Simulation summary

## HfTa$_{2}$MoC$_{3}$ (R3m, rhombohedral), Ti on the Ta site (TiTa) (site 1 of 2), 1 of 8 replaced
PET-OMat-S (machine-learned potential) results
substitution energy: -0.58 eV